{"formula": "ordered Hf₀.₇₅Zr₀.₂₅O₂", "sg": "I4̄2m", "xc": "DFT-HSE06", "calculated energy gap [eV]": 6.15}
{"formula": "ordered Ta₀.₅Nb₀.₅W₀.₅Mo₁.₅", "sg": "P2₁/m", "case": "(100) face, slab thickness = 13.5 Å", "xc": "vdW-DF2", "work function φ [eV]": 4.77}
{"formula": "ZrMoGe", "sg": "Pnma", "case": "(100) face, slab thickness = 14.0 Å", "xc": "r²SCAN+rVV10", "E_surf [J m-2]": 3.06}
{"formula": "Be₁₇Hf₂", "sg": "R3̄m", "case": "neutral Be vacancy (12-fold site), simulation box of 38 atoms", "xc": "DFT-r2SCAN", "mean outward NN displacement Δr around the defect [Å]": 0.003, "maximum change in position of a host atom [Å]": 0.064}
{"formula": "W2VReS8", "sg": "Pmm2", "xc": "DFT (LDA)", "calculated largest energy gap near the Fermi level [eV]": 0.491, "calculated energy separation between the highest filled and lowest empty states [eV]": 0.491}
{"formula": "Mg₂Ir₅ZnB₂", "sg": "P4/mbm", "case": "neutral B on the Mg site, simulation box of 40 atoms", "xc": "DFT-r2SCAN", "mean outward NN displacement Δr around the defect [Å]": -0.010, "maximum change in position of a host atom [Å]": 0.252}
{"formula": "Si₄C₃Ge", "sg": "Pmc2₁", "case": "neutral Ge on the Si site (next to 2 C), simulation box of 32 atoms", "xc": "r²SCAN+D3(BJ)", "calculated largest energy gap near the Fermi level [eV]": 0.820, "calculated energy separation between the highest filled and lowest empty states [eV]": 0.820}
{"formula": "Ga₂Al₂BAs₅", "sg": "R3m", "case": "(112̄0) face, slab thickness = 5.8 Å", "xc": "DFT-PBEsol", "E_surf [J m-2]": 0.63}